Ba₂Zn₄BiP₃ (space group C222, No. 21) by HSEsol (remark: doubtful) -> mixing enthalpy with respect to I4/mmm BaZn₂Bi₂ and I4/mmm BaZn₂P₂ 30.16 meV atom⁻¹